Crystal & Space group & Theory & Result \\
\hline
Na2SrNpTe4 & P2/m & r2SCAN+rVV10 & modulus of the Np atomic spin moment with SO coupling 3.14 μ_B \\
TlZnRuF6 & Imma & r²SCAN & modulus of the Ru atomic spin moment with SO coupling 0.64 μ_B \\
monoclinic Mn(IO3)2 (manganese(II) iodate) & P21, monoclinic & r²SCAN & modulus of the Mn atomic spin moment with SO coupling 4.14 μ_B \\
PuWN3 & Ama2 & r²SCAN & modulus of the Pu atomic spin moment with SO coupling 4.07 μ_B \\
monoclinic AmNbO4 & P2/c, monoclinic & r²SCAN & modulus of the Am atomic spin moment with SO coupling 5.27 μ_B \\
orthorhombic CsPdPu2S4 & Cmcm, orthorhombic & r²SCAN & modulus of the Pd atomic spin moment with SO coupling 0.26 μ_B; modulus of the Pu atomic spin moment with SO coupling 4.43 μ_B; modulus of the S atomic spin moment with SO coupling 0.10 μ_B; total spin magnetic moment with spin-orbit coupling 8.89 μB per formula unit \\
cubic Ba2ScNpO6 & Fm-3m, cubic & r²SCAN & modulus of the Np atomic spin moment with SO coupling 1.67 μ_B \\
Rb4PuO4 & C2/m & r2SCAN+rVV10 & modulus of the Pu atomic spin moment with SO coupling 2.53 μ_B \\
monoclinic LaPuO5 & C2/c, monoclinic & r2SCAN+U & modulus of the Pu atomic spin moment with SO coupling 0.98 μ_B \\
monoclinic Tl2AcPuO6 & C2/m, monoclinic & r2SCAN+U & modulus of the Pu atomic spin moment with SO coupling 1.16 μ_B \\
CmSi2 & I41/amd & r²SCAN & size of the spin moment μS per curium atom with spin-orbit interaction included 6.61 μ_B \\
monoclinic Ca2ScWO6 & C2/m, monoclinic & r2SCAN+U & modulus of the W atomic spin moment with SO coupling 0.41 μ_B \\